Calculated properties

GaI3 (space group P63/mmc) / HSE06+D3 / magnetic moment 0.00 μB per atom
Ni3O4 (space group C2/m) / r²SCAN+U / magnetic moment 0.00 μB per atom
Cs2Be2(SO4)3 (space group Cm) / r2SCAN meta-GGA / magnetic moment 0.00 μB per atom
ScNbSe4 (space group P2/m) / r2SCAN meta-GGA (remark: the magnetic order is undecided) / magnetic moment 0.01 μB per atom
Gd2LuNi3Pb3 (space group Amm2) / r2SCAN meta-GGA / magnetic moment 1.61 μB per atom
Ca2H7Y (space group I4/mmm) / r²SCANh / magnetic moment 0.00 μB per atom
FMnO (space group Pmn2_1) / r²SCAN+U / magnetic moment 1.33 μB per atom
Cr2Cs3F6H3 (space group R3m) / r²SCAN+rVV10 / magnetic moment 0.00 μB per atom
NO3PbTl (space group C2/m) / DFT (PBEsol) / magnetic moment 0.00 μB per atom
Os7P5Ti6 (space group P-6) / r2SCAN meta-GGA / magnetic moment 0.00 μB per atom
As2CoFeHf2 (space group I-42d) / DFT (PBE) / magnetic moment 0.16 μB per atom
EuMgO5Sc2 (space group Cmcm) / DFT (PBE) / magnetic moment 0.00 μB per atom
hexagonal antiperovskite Ba3BiN / DFT (PBE) / magnetic moment 0.00 μB per atom
Ca(OH)2·H2O (space group Cm) / r²SCAN+rVV10 / magnetic moment 0.00 μB per atom
As2Au2Rb2Zn (space group C2/m) / r2SCAN meta-GGA / magnetic moment 0.00 μB per atom
GaIn2MnO6 (space group P-6m2) / r2SCAN meta-GGA / magnetic moment 0.00 μB per atom
MgNaSb (space group P6_3mc) / r2SCAN meta-GGA / magnetic moment 0.00 μB per atom
AgBaGe (space group P-6m2) / r2SCAN meta-GGA / magnetic moment 0.00 μB per atom
B2Li2S5 (space group Cmcm) / DFT (PBEsol) / magnetic moment 0.00 μB per atom
K2O5SrW (space group Imm2) / DFT (PBEsol) / magnetic moment 0.00 μB per atom
AlF6KLi2 (space group P6_322) / r2SCAN meta-GGA / magnetic moment 0.00 μB per atom
FLi4O4P (space group I-4) / r2SCAN meta-GGA / magnetic moment 0.00 μB per atom
Be4F6O (space group C2) / r²SCAN+rVV10 / magnetic moment 0.00 μB per atom
L12 Pd3Sn / DFT (PBE) / magnetic moment 0.00 μB per atom